Simulation summary

In₂GaBP₄ (Amm2) was studied in mTASK, where its computed E_gap equals 1.1 eV. Within rVV10, RhMnNi₂Se₈ (C2/m) (at 2 GPa) (remark: not the ground state) is found to have a magnetic moment per atom of 0.2 Bohr magnetons per atom. TaPt₃ (Pm3̄m) (+2% biaxial strain in the (110) plane, other dimensions held) was studied in HSE06, where its computed E_gap equals 0.0 eV. BaCrS₂ (P4/nmm) was studied in r2SCAN, where its magnetic moment per atom equals 1.0 Bohr magnetons per atom. Within MN12-SX, TaMoC₂ (P6̄m2) is found to have an electronic density of states near the Fermi level (within about 0.2 eV) of 0.360 states/eV per atom and a Fermi-surface average of v_F of 5.011 10⁵ m/s. platinum diselenide (PtSe₂) (P6₃/mmc) was studied in SCAN, where its electronic density of states near the Fermi level (within about 0.2 eV) equals 0.539 states/eV per atom. Within GFN1-xTB (tight binding), PbTi₃O₇ (P2₁/m) (-3% uniaxial strain along [010]) is found to have a cell volume per atom of 11 Å^3/atom. baddeleyite titanium dioxide (+1% uniaxial strain along [010]) was studied in GLLB-SC (remark: doubtful), where its m_e* equals 2.29 m_0. In experiments on unstrained TiO2 (anatase, I41/amd), the electron mass is 1 m_e (smallest effective mass, slightly oxygen-deficient). Ba₂HgP₂ (Cmc2₁) was studied in HSE06, where its computed smallest valence-to-conduction band gap at the same k-point equals 0.988 eV. ordered Mo₀.₅W₀.₅NbSe₄ (Pmm2) was studied in r2SCAN+D3(BJ), where its electronic density of states near the Fermi level (within about 0.4 eV) equals 0.476 states/eV per atom, its G_Hill equals 30.91 GPa, its modulus of elasticity (Hill average) equals 76.83 GPa and its Poisson's ratio (Hill) equals 0.243. Within DD-r2SCANH, Rb₃MnO₄ (I4̄2m) (at 2 GPa) is found to have a magnetic moment per atom of 0.2 Bohr magnetons per atom. Within r2SCAN, FeCo₃Pt (P2₁/m) (at 8 GPa) is found to have a cell volume per atom of 12 Å^3/atom. Within PET-OMat-S (machine-learned potential), Zr₂Ta₂NbFe (C2/m) is found to have an E_f of -0.1 eV per atom. Within rVV10, C6H16O14 (P-1) (at 2 GPa) is found to have a hole effective mass (harmonic mean over directions) of 1.913 m_0. Within PET-OMat-S (machine-learned potential), ordered Sc₀.₄In₀.₄Ga₀.₂N (R3̄m) is found to have a cell volume per atom of 12 Å^3/atom. Within r2SCAN, Mg2SiO4 (P-3m1) is found to have a strong-absorption onset (α = 10 μm⁻¹) of 6.851 eV, a reflectance R at λ = 589 nm of 5.957 %, a refractive index at 589 nm of 1.646, an imaginary part of the refractive index at 589 nm of 0.000, a refractive index at 193 nm of 1.892 and an imaginary part of the refractive index at 193 nm of 0.079. In the lab, Mg2SiO4 (olivine) shows a refractive index of 1.651 (at 589 nm, mean index). Within vdW-DF2, cubic cobalt monogermanide is found to have an E_f of 0.1 eV per atom. Within PET-OMAD-S (machine-learned potential), InAl7N2As6 (Pmm2) (remark: without LO-TO splitting) is found to have a highest optical phonon frequency at Γ of 551 cm^-1. Within PBEsol+DMFT, Au₂CoSn (F4̄3m) is found to have a maximum dynamically screened moment of a d shell in the paramagnetic state of 1.581 Bohr magnetons, a maximum short-time (τ = 0) d-shell moment of 1.819 Bohr magnetons and a quasiparticle mass enhancement of 5.565. Pd₈Sn₃ (C2/m) (+1.5% uniaxial strain along [100]) was studied in HSE06 (remark: doubtful: the average over energy may be far from the value at the Fermi level itself, and can even change the other way), where its electronic density of states near the Fermi level (within about 0.4 eV) equals 0.301 states/eV per atom. KSrBi (P4/nmm) was studied in LAK, where its strong-absorption onset (α = 10 μm⁻¹) equals 1.815 eV, its reflectance R at λ = 589 nm equals 33.22 %, its refractive index at 589 nm equals 3.526, its imaginary part of the refractive index at 589 nm equals 0.797, its refractive index at 193 nm equals 0.823 and its imaginary part of the refractive index at 193 nm equals 1.306. Within r2SCAN, Ta₆CuC₃S₆ (C2/m) is found to have an electronic density of states near the Fermi level (within about 0.4 eV) of 0.260 states/eV per atom. ordered SnSe₀.₅Te₀.₅ (Pmn2₁) was studied in HSE06, where its computed smallest valence-to-conduction band gap at the same k-point equals 1.150 eV. TiMnCoSn (F4̄3m) was studied in PET-OMat-S (machine-learned potential), where its G_Hill equals 97.90 GPa, its modulus of elasticity (Hill average) equals 244.2 GPa, its c11 equals 285.5 GPa, its c12 equals 98.62 GPa, its c44 equals 101.0 GPa and its Poisson's ratio (Hill) equals 0.247. Within HSE06, Si₄H₈N₂S₂ (C2/c) is found to have a computed smallest valence-to-conduction band gap at the same k-point of 4.738 eV. AlYAg2 (Fm-3m) was studied in WC, where its electronic density of states near the Fermi level (within about 0.2 eV) equals 0.371 states/eV per atom and its Fermi-surface average of v_F equals 6.886 10⁵ m/s. ordered Sn₂CTe₀.₅Se₀.₅ (P6̄m2) was studied in r2SCAN, where its cell volume per atom equals 20 Å^3/atom. Within MACE-MPA-0 (machine-learned potential), SrLi2Pd (Cmcm) is found to have a bulk modulus B of 26 GPa. ordered In₀.₂₅Ga₀.₇₅As₀.₇₅Sb₀.₂₅ (P3m1) was studied in PET-MAD-S 1.6 (machine-learned potential), where its E_f equals -0.3 eV per atom. Ta₂MoAl₇Co (Cm) was studied in AM05, where its electronic density of states near the Fermi level (within about 0.4 eV) equals 0.439 states/eV per atom. Within OFR2, Ta₂Se₃ (P2₁/m) (+0.5% uniaxial strain along [100]) is found to have an electronic density of states near the Fermi level (within about 0.2 eV) of 0.425 states/eV per atom. Within PBEsol, FeNiSe₄ (P2₁/c) is found to have an electronic density of states near the Fermi level (within about 0.4 eV) of 0.657 states/eV per atom, a G_Hill of 72.02 GPa, a modulus of elasticity (Hill average) of 181.0 GPa, a max. atomic spin moment m_s of 0.030 Bohr magnetons, a Poisson's ratio (Hill) of 0.256 and an isotropic aggregate V_P of 5.431 km/s.